DFT results

formula, symmetry, system, theory, remark, result, measured
Fe7CoB4, Amm2, "Cr substituting for Fe (site 2 of 5), 1 in 21", r2SCAN meta-GGA, -, ΔE_sub 0.55 eV, -
orthorhombic W5Ag3 intermetallic, "Immm, No. 71", "(100) surface, t_film = 8.3 Å", r2SCAN meta-GGA, -, E_vac − EF 4.10 eV, -
tetragonal strontium platinum gold silicide Sr2Pt3AuSi4, "P-4m2, No. 115", -, DFT (PBEsol), -, DOS near EF (about ±0.4 eV) 0.424 states/eV per atom, -
SrAs2Se4, P1, -, r2SCAN meta-GGA, -, Debye characteristic temperature from elastic data 147.9 K, -
SrCa3Zn, Cm, "(010) surface, 4.1 Å film", HSE12s, -, E_vac − EF 2.61 eV, -
monoclinic Cu2SiS3, "Cm, No. 8", "As_S (next to 3 Cu and 1 Si), substituted fraction x = 1/18", DFT (PBEsol), -, computed widest gap in the density of states around EF 0.910 eV; computed HOMO-LUMO energy gap ΔEHL 0.000 eV, undoped Cu2SiS3 (phase not stated): band gap 2.56 eV
orthorhombic Ti5Ga2Sn intermetallic, "Fmmm, No. 69", "Al_Sn, substituted fraction x = 1/4", SevenNet-l3i5 (machine-learned potential), -, ΔE_sub 0.20 eV, -
monoclinic InAl3PAs3, "Pm, No. 6", "V_As^{×} (site 1 of 6), periodic cell with 32 atoms", HSE06 hybrid DFT, doubtful, cell spin magnetic moment 0.000 μB; maximum local spin moment 0.000 μB, -
Y3IrPdAgIn3, P3, "Sn substituting for In, 1 in 9", r2SCAN meta-GGA, -, a 7.804 Å; unit cell dimension c 3.758 Å; average of the 4 shortest interatomic distances from the doping site 2.843 Å; ΔV_atom/V_atom -0.093 %, -
tetragonal hafnium zirconium titanium arsenide HfZrTi2As2, "I4mm, No. 107", -, r2SCAN+SOC, -, DOS near EF (about ±0.2 eV) 0.457 states/eV per atom, -
monoclinic potassium sodium thallium iodide K2NaTlI4, "P2/m, No. 10", "V_K^{×} (site 2 of 2), relative to the pure elements, supercell of 32 atoms", HSE06 hybrid DFT, doubtful: it includes the strain energy of another functional's geometry, formation energy E_f 4.10 eV, -
cubic Ti6Rh7Al16 intermetallic, "Fm-3m, No. 225", "Au_Rh (site 1 of 2), substituted fraction x = 1/7", BEEF-vdW, -, ΔE_sub 1.24 eV, -
orthorhombic RuSnPb intermetallic, "Ima2, No. 46", -, r2SCAN meta-GGA, -, DOS near EF (about ±0.4 eV) 0.712 states/eV per atom; Hill shear modulus 55.14 GPa; aggregate Young's modulus Y (VRH) 142.6 GPa; mixing enthalpy with respect to I4/mcm RuSn2 and I4/mcm RuPb2 19.18 meV per atom; νH 0.293; longitudinal sound velocity vl (polycrystalline) 4.058 km s⁻¹, -
tetragonal FePd3 intermetallic, "I4/mmm, No. 139", "Mo_Fe, substituted fraction x = 1/8", r2SCAN meta-GGA, -, DOS near EF (about ±0.4 eV) 0.675 states/eV per atom; spin polarisation in the vicinity of the Fermi level -28.28 %; cell spin magnetic moment 28.74 μB; maximum local spin moment 3.568 μB, -
trigonal GaGeSb, "P-3m1, No. 164", "As_Ge, substituted fraction x = 1/8", vdW-DF2, -, DOS near EF (about ±0.4 eV) 0.207 states/eV per atom, -
Zr2O, P42/mnm, "(001) surface, 8.1 Å film", HSE12s, -, DOS near EF (about ±0.2 eV) 0.731 states/eV per atom, -